First-principles data

orthorhombic Ba2LaGeSe5(001) slab (space group Cmc21, no. 36), terminated by Se over Ba by r2SCAN+rVV10 -> workfunction 4.4 eV
triclinic Ca4P6O19 (space group P-1, no. 2), C_O center, atomic position 2i: 0.39, 0.73, 0.72 by r2SCAN with HSE06 band edges -> unpaired-spin count for q = +2 0.00, unpaired-spin count for q = +1 1, unpaired-spin count for q = 0 2, unpaired-spin count for q = -1 1, unpaired-spin count for q = -2 0.00